{"compound": "SrTeO₄", "space_group": "Pbcn, no. 60", "method": "DFT-r2SCAN", "electron band mass [mₑ]": 0.57}
{"compound": "Sc₆MgPd₅", "space_group": "Immm, no. 71", "method": "DFT-r2SCAN", "reflectance (λ = 450 nm) [%]": 30, "reflectance (λ = 550 nm) [%]": 40, "reflectance (λ = 633 nm) [%]": 52, "reflectance (λ = 650 nm) [%]": 54}
{"compound": "Mg₃Pd₄Au", "space_group": "Pmmm, no. 47", "method": "DFT-r2SCAN", "absorption cross section per unit volume of a small sphere in water from 400 to 700 nm [μm²/μm³]": 22, "absorption cross section per unit volume of a small sphere in water from 700 to 1350 nm [μm²/μm³]": 5.0}
{"compound": "PdGaAl", "space_group": "F4̄3m, no. 216", "method": "DFT-r2SCAN", "average Bader volume of Pd [Å³]": 26.4, "average Bader volume of Ga [Å³]": 16.4, "average Bader volume of Al [Å³]": 8.6}
{"compound": "Hf₃In₃Al₂", "space_group": "P6̄2m, no. 189", "method": "DFT-r2SCAN", "Fermi-level DOS projected onto Hf 5d orbitals (per eV per Hf atom)": 0.87, "Fermi-level DOS projected onto In 5s orbitals (per eV per In atom)": 0.019, "Fermi-level DOS projected onto In 5p orbitals (per eV per In atom)": 0.13, "Fermi-level DOS projected onto Al 3p orbitals (per eV per Al atom)": 0.14}
{"compound": "NaLiRuF₆", "space_group": "C2/c, no. 15", "method": "DFT-r2SCAN", "net magnetic moment μ [μB/atom]": 0.22}
{"compound": "BiCuF6", "space_group": "C2/m", "method": "r²SCAN+U+rVV10", "hull distance [meV atom⁻¹]": 75, "crystal density [g/cc]": 6.56, "ΔHf (incl. SOC) [eV per atom]": -1.964}
{"compound": "HfTiIrCu", "space_group": "F4̄3m, no. 216", "method": "DFT-r2SCAN", "Fermi-level DOS projected onto Hf 5d orbitals (per eV per Hf atom)": 0.71, "Fermi-level DOS projected onto Ti 3d orbitals (per eV per Ti atom)": 1.54, "Fermi-level DOS projected onto Ir 5d orbitals (per eV per Ir atom)": 0.37, "Fermi-level DOS projected onto Cu 3d orbitals (per eV per Cu atom)": 0.19}
{"compound": "ZnMnF₄", "space_group": "P2₁/c, no. 14", "method": "r²SCAN+U", "compression modulus [GPa]": 104}
{"compound": "tetragonal spinel NiCr₂O₄", "method": "r²SCAN+U", "effective valence band density of states (300 K) [cm^-3]": 5.4e+19, "energy separation to the next valence band of the same spin [eV]": 0.35, "magnitude of the VBM offset between spin channels [eV]": 0.44}
{"compound": "K₂TiS₃", "space_group": "C2/c, no. 15", "method": "r²SCAN+rVV10", "pressure derivative of the band gap [meV/GPa]": -55.3, "calculated derivative of the band gap with respect to ln V [eV]": 1.63, "calculated slope of the minimum direct gap vs. ln(V/V0) [eV]": 1.63, "bulk modulus (K) [GPa]": 29.4}
{"compound": "MgPt₂Ga", "space_group": "I4/mmm, no. 139", "method": "DFT-r2SCAN", "main component Vzz of the EFG tensor at Mg [×10²¹ V/m²]": -0.90, "EFG asymmetry parameter η at the Mg site": 0.00, "unsigned quadrupole coupling constant (QCC) of Mg [MHz]": 4.35, "position of the highest-frequency peak in the magnesium NQR spectrum [MHz]": 1.31, "main component Vzz of the EFG tensor at Ga [×10²¹ V/m²]": -1.39, "EFG asymmetry parameter η at the Ga site": 0.00}